First-principles data

The reaction In* + 3 F* + HBr(g) → In vacancy + InF2Br(g) + HF(g) at a top In atom (originally bonded to 6 F) on (01-12) facet of InF3 (1.17 nm² cell) was studied in rev-vdW-DF2//r2SCAN+rVV10 (remark: r2SCAN+rVV10 missed its lab check on which materials etch), where its overall energy of reaction per atom etched equals 3.44 eV.
An O atom (bonded to 3 In and 1 Zn; 3.24 Å from the defect) at interstitial H (charge +1; as a hydroxyl; nearest metals Zn at 2.3 Å, In at 2.4 Å, Ga at 2.5 Å, Zn at 2.7 Å and In at 3.0 Å) in amorphous In-Ga-Zn-O (In:Ga:Zn = 4:2:3) was studied in HSE06 on r2SCAN geometries (remark: such values missed their lab check; a learned potential made the glass; includes a lasting rearrangement of the glass), where its ¹⁷O C_Q equals 2.72 MHz.
the gas-phase dissociative electron attachment e⁻ + AlPhCl2 → AlPhCl⁻ + Cl was studied in r2SCAN-D4//ωB97X-D3(BJ) (remark: not checked against measurements), where its thermodynamic energy threshold E_thr at 0 K equals 3.49 eV.
an unsupported 4-cation-layer Hf0.5Zr0.5O2 (100) slab cleaved from the tetragonal P42/nmc phase (indexed on a 3.6 × 3.6 × 5.2 Å cell, Hf and Zr in alternate planes, bare) was studied in one-shot HSE06 on r2SCAN+rVV10 orbitals and geometries (remark: not checked against measurements; the film left that phase as it relaxed, and what it became depends on the search; the k-mesh can miss a band edge), where its ionisation energy I (mean of top and bottom faces) equals 6.86 eV, its electron affinity averaged over both surfaces equals 1.65 eV and its calculated electronic band gap (counting any surface states) equals 5.21 eV.
Within r2SCAN on r2SCAN+rVV10 geometries, an O atom (in C5H7CuO2; bonded to C, and to Ru of the surface) of the adsorbed product of the step Cu(acac)2 → Cu(acac)* + acac* on pristine Ru(0001) (coverage 0.99 per nm²) (remark: the product may have lower forms) is found to have a Bader charge on O in the ground state of -1.12 e, a final-state Bader charge of O, including the core-hole charge of -0.72 e and a ΔN_Bader of the adsorbate (core-hole state minus ground state, overestimates charge transfer) of 0.79.
Within PBE0-D3(BJ) on r2SCAN+rVV10 geometries, the reaction Si-N + NH3 → Si-NH2 + H-N of one molecule with one Si-N bond in amorphous SiOCN network in which 11% of the atoms are hydrogen (simulation cell Si40O40N18C10H14) (at one 1.77 Å bond picked as typical, with the attacked Si bonded to 1 O, 2 N and 1 C, and the leaving N to 3 Si at angles of 107° and 122° to the bond) (remark: the glass is a bond-switching model; leaves out any barrier to the bond's final parting) is found to have a calculated Γ-point band gap of the cell at the transition state of 6.39 eV.
a free-standing HfO2 slab (parent phase: polar orthorhombic Pca21, orientation: (011), cation layers: 4) (polar axis c, with 1 × (F⁻ added on the positive face and O replaced by F on the negative face) per 37 Å² cell) was studied in HSE06 on r2SCAN+rVV10 geometries (remark: not checked against measurements; the k-mesh can miss a band edge), where its ionization energy I at the face with positive polarization charge equals 9.11 eV, its IP on the negative side of the polarization equals 7.11 eV, its electron affinity of the positive polar surface equals 3.56 eV, its P− surface electron affinity equals 1.57 eV and its calculated electronic band gap (counting any surface states) equals 5.55 eV.
dissociative ionization of gaseous MoCl4Br into MoCl4 + Br⁺ + 2 e⁻ by electron impact was studied in PBE0-D3(BJ)//ωB97X-D3(BJ) (remark: not checked against measurements), where its thermodynamic energy threshold E_thr at 0 K equals 13.04 eV.
Within PBEsol (partly with r2SCAN force constants) + T-matrix and Boltzmann transport, a substitutional Li atom in diamond-cubic germanium (charge -3, Li relaxed off the site, like an interstitial beside a vacancy, no free-carrier scattering, 1e20 defects/cm³) (remark: the same calculation in r2SCAN missed its lab check on dopants that give free carriers; rough, as its electronic state depends on the k-points; the host's gap nearly or wholly closes in this functional; rough, as a distortion around the defect is nearly unstable; the force constants are rough; sensitive to a small gap between the defect's levels) is found to have a lattice thermal conductivity κ_L at 300 K in the mass-only approximation for defect scattering of 43.4 W/(m K) and a phonon thermal conductivity at 300 K with defect-induced force-constant changes but no mass difference of 17.8 W/(m K).
the hydroxylated (0001) face of hexagonal wurtzite ZnO with OH in bridging positions at 5.6 groups per nm² (1.08 nm² cell) was studied in r2SCAN+rVV10 (remark: the polar slab has an unscreened field), where its slab E_HOMO (vacuum level = 0) equals -4.23 eV and its vacuum-referenced conduction band minimum (CBM) of the slab equals -2.67 eV.
an isolated pair of neutral Mo and La atoms (lowest electronic state found, head-on collision, by centre-of-mass energy) was studied in scalar-relativistic CCSD(T) (remark: not checked against measurements), where its turning-point distance for a collision energy of 3000 eV equals 0.514 Å.
Within a collision-limit estimate on ωB97M-V//PBE0-D3(BJ) with Lindemann falloff, the gas-phase reaction MoOBr4 → MoBr4 + O (remark: not checked against measurements; unsure, as CCSD(T) disagrees) is found to have an upper bound on the rate constant as log10(k/s⁻¹), 300 °C, 100 Pa N2 of -20.5.
Within transition-state theory on optB88-vdW//r2SCAN+rVV10 (no better than guessing on published processes), the initial uptake of MoCl5 after the inhibitor pyridine (100 Pa; a full layer wherever it stays) on bare Mo(110) vs. a-TiO2 (4.1 OH/nm²) (precursor at 10 Pa) (remark: r2SCAN+rVV10 missed its lab check on sticking probabilities; first steps on ideal surfaces, not a film's selectivity; one patch of a glass that a learned potential made; this approach missed its lab check on selectivity; uptake on Mo(110) may be too high) is found to have a log10(R_Mo(110)/R_TiO2) for uptake at 250 °C of 0.0.
Cl on Sc's site in ScAl (space group Pm-3m) was studied in PBEsol + defect scattering theory (remark: not checked against measurements; may depend on the cell's size), where its dρ_0/dc (c → 0) equals 51.5 μΩ cm per at.%.
An In atom (bonded to 5 O; to 6 O without the defect; 2.46 Å from the defect) at an O vacancy (charge +2; the missing O was bonded to 2 In and 1 Ga; nearest metals Ga at 2.4 Å, In at 2.5 Å, In at 2.5 Å, Ga at 3.0 Å and Zn at 3.1 Å) in amorphous InGaZnO4 was studied in DFT-r2SCAN (remark: such values missed their lab check, which had only other elements; a learned potential made the glass), where its ¹¹⁵In C_Q equals 333 MHz and its EFG tensor asymmetry equals 0.37.
An O atom (bonded to 1 Ga and 2 Zn; 3.49 Å from the defect) at interstitial H (charge +1; as a hydroxyl; nearest metals Zn at 2.3 Å, Zn at 2.4 Å, Zn at 2.5 Å, Zn at 2.8 Å and Zn at 3.2 Å) in gallium zinc oxide (amorphous, 1 Ga per 1 Zn) was studied in HSE06 on r2SCAN geometries (remark: such values missed their lab check; a learned potential made the glass), where its ¹⁷O C_Q equals -4.55 MHz.
Within r2SCAN+rVV10, the reaction NH2(g) + H* → NH3(g) (abstraction by a radical) at a surface Ga atom on hydrogen-terminated GaN(0001) surface (H on three top atoms in four, 1.05 nm² cell) is found to have a Bader partial charge of the reacting gallium atom at the transition state of 1.52 e, a Bader partial charge of the reacting hydrogen atom at the transition state of -0.29 e and a Bader partial charge of the reacting nitrogen atom at the transition state of -0.98 e.
Within a collision-limit estimate on CCSD(T)//PBE0-D3(BJ), the gas-phase reaction SeMe(nPr) → SeMe + nPr (remark: not checked against measurements) is found to have an upper bound on log10(k∞/s⁻¹) at 200 °C of -9.7, an upper bound on log10(k∞/s⁻¹) at 300 °C of -4.6 and an upper bound on log10(k∞/s⁻¹) at 400 °C of -1.1.
Within r2SCAN-D4//ωB97X-D3(BJ), dissociative ionization of gaseous NH2OH into HONH + H⁺ + 2 e⁻ by electron impact (parent molecule: hydroxylamine) is found to have a thermodynamic energy threshold E_thr at 0 K of 16.95 eV.
the gas-phase dissociative electron attachment e⁻ + P(tBu)Cl2 → PCl2 + tBu⁻ was studied in r2SCAN-D4//ωB97X-D3(BJ) (remark: not checked against measurements), where its thermodynamic energy threshold E_thr at 0 K equals 2.62 eV.
Within transition-state theory on r2SCAN+rVV10 with PBEsol's prefactor, a single Co adatom on a single pseudomorphic layer of Ti on Ta(110) (remark: not checked against measurements; functionals disagree on its spin; the added element's arrangement is assumed) is found to have a single-path hopping rate in the most favorable direction at 25 °C of 16000 s⁻¹, a single-path hopping rate in the most favorable direction at 100 °C of 650000 s⁻¹, a single-path hopping rate in the most favorable direction at 250 °C of 4.5e+07 s⁻¹ and a single-path hopping rate in the most favorable direction at 400 °C of 4.7e+08 s⁻¹.
Within B2GP-PLYP-D3(BJ)//ωB97X-D3(BJ), cleavage of the PtI2–I bond in gas-phase PtI3 (remark: not checked against measurements; includes a large, rough spin-orbit shift) is found to have a BDE(0 K) of 1.65 eV.
Within DFT-r2SCAN, an O vacancy with added 2 F near the interface of amorphous HfO2 on amorphous InGaZn4O7 (6.7 Å into the amorphous InGaZn4O7 from interface 1) (remark: one site in one model; a nearby site is lower; a lower state of another sort isn't counted; not checked against measurements) is found to have an energy required to remove 2 F as free atoms, with the charge staying at 0 of 9.56 eV.
Within harmonic transition-state theory on optB88-vdW//rev-vdW-DF2, *Ir(CH2CHCH2)2 + *O → *Ir(CH2CHCH2)(CH2CCH2) + *OH on Ir(211) (remark: the same calculation in rev-vdW-DF2 missed its lab check on barriers) is found to have a log10 of the forward rate constant in s⁻¹ at 200 °C, per site at unit coverages of -5.2, a log10 of the forward rate constant in s⁻¹ at 300 °C, per site at unit coverages of -2.2, a log10 of the forward rate constant in s⁻¹ at 400 °C, per site at unit coverages of -0.1 and a log₁₀(k_−1/s⁻¹), reverse step, per site with θ = 1 for each reacting adsorbate, T = 300 °C of -2.6.
Within PBEsol + transition-state theory with r2SCAN vibrations, interstitial Si in Hf2Si (space group I4/mcm) (remark: the same calculation in r2SCAN missed its lab check on diffusion in compounds) is found to have a log10 D_d ∥ c (defect diffusivity in cm²/s, T = 300 °C) of -6.5.
Within DFT-HSE06, a H interstitial in 4H-carborundum (4H polytype, charge +1) (remark: rough, as an atom is too loosely held to be harmonic) is found to have a H self-force constant along the softest principal axis of 1.0 eV/Å², an on-site force constant of H along the intermediate principal axis of 4.0 eV/Å² and a H self-force constant along the stiffest principal axis of 25.6 eV/Å².
SiH2Br* → SiH2* + Br* on the Si-terminated TaSi2(10-12) surface was studied in harmonic transition-state theory on RPBE//rev-vdW-DF2, where its log10(k_1/s⁻¹), forward step, T = 200 °C equals 10.6, its log10(k_1/s⁻¹), forward step, T = 300 °C equals 11.0, its log10(k_1/s⁻¹), forward step, T = 400 °C equals 11.2 and its log₁₀(k_−1/s⁻¹), reverse step, per site with θ = 1 for each reacting adsorbate, T = 300 °C equals 7.4.
Within scalar-relativistic CCSD(T), the Xe–Lu pair (neutral atoms, isolated) (lowest electronic state found, head-on collision, by centre-of-mass energy) (remark: not checked against measurements) is found to have a turning-point distance for a collision energy of 1 eV of 2.688 Å, a turning-point distance for a collision energy of 3 eV of 2.344 Å, a turning-point distance for a collision energy of 10 eV of 1.970 Å, a turning-point distance for a collision energy of 30 eV of 1.636 Å, a turning-point distance for a collision energy of 100 eV of 1.289 Å and a turning-point distance for a collision energy of 300 eV of 1.004 Å.
Within rev-vdW-DF2//r2SCAN+rVV10, (3-aminopropyl)triethoxysilane adsorbed on amorphous SiO2 with 4.1 OH per nm² (1.45 nm² cell) (remark: not checked against measurements; one patch of a glass that a learned potential made; the slab has a lower form) is found to have a molecular E_ads, negative for exothermic adsorption of -1.67 eV.
Within rev-vdW-DF2, Al(dmap)(CH3)2 adsorbed on Al-terminated θ-CuAl2(001) (dmap: 1-dimethylamino-2-propoxide) is found to have a shortest Al(adsorbate)–Al(surface) bond length of 2.79 Å, a shortest O–Al bond length between adsorbate and surface of 1.90 Å, a shortest N–Al bond length between adsorbate and surface of 2.24 Å, a d(Al–C) in the adsorbate of 1.99 Å, an intra-adsorbate C–C bond length of 1.53 Å and a d(Al–O) in the adsorbate of 1.89 Å.
the aqueous half-reaction [Cu(C2H3N3)2(H2O)3]²⁺ + e⁻ ⇌ [Cu(C2H3N3)2]⁺ + 3 H2O (ligand, in any protonation state: 1,2,4-triazole) was studied in LC-ωPBE-D3(BJ)/SMD//B3LYP-D4 with no outer waters and a literature proton hydration energy (remark: the same calculation in ωB97M-V/SMD missed its lab check; the method's mean absolute error on like measurements is 0.44 V), where its E° vs SHE equals 1.02 V.
Within r2SCAN+rVV10//rev-vdW-DF2, Ni(CH3NC(CH3)NCH2)(Me-amd) adsorbed on Ni-terminated δ-Ni2Si(100) (axes b < a < c) (Me-amd: N,N'-dimethylacetamidinate) (remark: the same calculation in rev-vdW-DF2 missed its lab check) is found to have a formation energy w.r.t. Ni(s) + CH4(g) + NH3(g) + H2(g) of 7.40 eV.